Calculated properties

Formula  System  Functional  Remark  ⁶⁷Zn quadrupole coupling constant (C_Q) [MHz]
InGaZnO4 quenched into the amorphous state at 270 K ps⁻¹  Zn atom (bonded to 4 O at 1.92 to 2.19 Å), pristine, quenched model 3  HSE06 on r2SCAN geometries  such values missed their lab check; a learned potential made the glass  29.1